First-principles data

| Formula | Space group | Method | Remark | Energy of mixing from Sc4AsS2 and Sc4PS2 in the Cmcm structure [meV/atom] |
|---|---|---|---|---|
| orthorhombic AsPS4Sc8 | #38 | BEEF-vdW | doubtful: it includes the strain energy of another functional's geometry | -1.805 |